First-principles data

| Compound | Symmetry | Method | Result |
|---|---|---|---|
| AgV2O6 | P-1 | r2SCAN+U | mass density 4.87 g/cm³; decomposition energy ΔEd (compound minus competing phases) 7 meV/atom |
| TiNbSi | Fmmm | DFT-r2SCAN | mass density 5.89 g/cm³; decomposition energy ΔEd (compound minus competing phases) 31 meV/atom; atomization energy per atom 5.95 eV per atom; density of states at the Fermi level 0.64 per eV per atom |
| Cd4SeS3 | Pmn2_1 | r2SCAN+rVV10 | mass density 5.02 g/cm³; decomposition energy ΔEd (compound minus competing phases) 2 meV/atom; atomization energy per atom 2.93 eV per atom |
| Hf2Zr8MnBi5 | I422 | DFT-r2SCAN | mass density 9.96 g/cm³; decomposition energy ΔEd (compound minus competing phases) 19 meV/atom; atomization energy per atom 4.93 eV per atom; density of states at the Fermi level 0.67 per eV per atom |